DFT results

Q: What does HSE06 on r2SCAN geometries give for a Zn atom (bonded to 4 O; 2.56 Å from the defect) at an O vacancy holding one H (charge +1; as H on metal; the missing O was bonded to 4 Zn; nearest metals Zn at 1.8 Å, Zn at 1.9 Å, Zn at 2.6 Å, Zn at 2.7 Å and Zn at 3.1 Å) in amorphous gallium zinc oxide with an atomic Ga:Zn ratio of 1:5 (remark: such values missed their lab check; a learned potential made the glass)?
A: The C_Q(⁶⁷Zn) is 23.8 MHz.

Q: What does LAK on r2SCAN geometries give for a Zn atom (bonded to 4 O; 3.60 Å from the defect) at interstitial H (charge -1; as H on metal; nearest metals Zn at 1.8 Å, In at 2.0 Å, In at 2.1 Å, Zn at 2.9 Å and Zn at 2.9 Å) in amorphous indium zinc oxide with an atomic In:Zn ratio of 1:2 (remark: such values missed their lab check; a learned potential made the glass; usually not the lowest form at this charge; includes a lasting rearrangement of the glass)?
A: The C_Q(⁶⁷Zn) is 28.6 MHz.

Task: estimate the LAK on r2SCAN geometries result for a Zn atom (bonded to 4 O; 3.02 Å from the defect) at an O vacancy (charge 0; the missing O was bonded to 3 Ga; nearest metals Ga at 1.6 Å, Ga at 1.7 Å, Ga at 2.4 Å, Zn at 3.0 Å and Zn at 3.4 Å) in amorphous Ga-Zn oxide (Ga:Zn = 1:1) (remark: such values missed their lab check; a learned potential made the glass).
Answer: C_Q(⁶⁷Zn) 20.0 MHz

Q: What does r2SCAN give for a Zn atom (bonded to 4 O; to 5 O without the defect; 3.23 Å from the defect) at interstitial H (charge -1; as H on metal; nearest metals Zn at 1.6 Å, Zn at 1.7 Å, Zn at 2.9 Å, Zn at 3.2 Å and Zn at 3.2 Å) in amorphous indium zinc oxide with an atomic In:Zn ratio of 1:5 (remark: such values missed their lab check; a learned potential made the glass; usually not the lowest form at this charge; includes a lasting rearrangement of the glass)?
A: The C_Q(⁶⁷Zn) is -19.9 MHz and the quadrupolar asymmetry parameter ηQ is 0.33.